Formula  Symmetry  Functional  Remark  Result
SrNi5SnP2  Cmcm  r2SCAN  -  net magnetic moment μ 0.0 μB per atom
La3MgC  Pm-3m  r2SCAN  -  net magnetic moment μ 0.0 μB per atom
CsMn2AsPo  I4mm  a study of an altermagnet's splitting in HSE06 (with r²SCAN+rVV10's k-mesh correction)  -  HSE06 mean altermagnetic band splitting 0.276 eV
YAlH3F9  R3  r2SCAN  -  net magnetic moment μ 0.0 μB per atom
ordered Bi2Te1.5Se1.5  R3m  HSE06  -  computed minimum direct band gap 0.63 eV
MnSc2O2I4  P-4m2  r²SCAN with spin-orbit coupling, self-consistent  -  magnetic anisotropy energy density K calculated self-consistently with r²SCAN -0.49 MJ/m³; magnetocrystalline anisotropy energy per magnetic site in r2SCAN with self-consistent spin-orbit coupling -0.695 meV
La5AgTi2O7S5  Pnma  r2SCAN  -  crystallographic density Dx 5.42 g/cc; energy above the lowest-energy combination of other phases -18 meV per atom; E_coh 6.31 eV/atom
RuOCl2F  Immm  r²SCAN+rVV10  -  net magnetic moment μ 0.0 μB per atom
TiRhAs  F-43m  r2SCAN  -  crystallographic density Dx 7.47 g/cc; energy above the lowest-energy combination of other phases -119 meV per atom; E_coh 5.34 eV/atom
Pd5Sn3  C2/c  PBE  -  net magnetic moment μ 0.0 μB per atom
Li4SbS2I3  P21  r²SCAN+D4  -  computed energy gap 2.3 eV
Li4Ga3H12(BH4)  Cm  r2SCAN  -  formation energy from the elements -0.2 eV/atom
Pa(BH4)4  I-42m  r2SCAN  the magnetic order is undecided  maximum magnetic moment on an individual atom 0.81 μ_B; μ_0M_s 0.08 T; magnitude of the spin polarisation P at the Fermi energy 100 %
K6Ni5Mn6O23  P1  r²SCAN+U  the magnetic order is undecided  maximum magnetic moment on an individual atom 2.65 μ_B; μ_0M_s 0.00 T; FM stabilisation energy against the most favourable competing order -3 meV per magnetic atom
KLaO2  R-3m  HSE06  -  K_HSE06 71 GPa; modulus of rigidity from HSE06 39 GPa; Young's modulus calculated with HSE06 98 GPa
KAgCuO4  C2/m  r2SCAN  -  maximum magnetic moment on an individual atom 0.18 μ_B; μ_0M_s 0.10 T; magnitude of the spin polarisation P at the Fermi energy 100 %; FM stabilisation energy against the most favourable competing order 34 meV per magnetic atom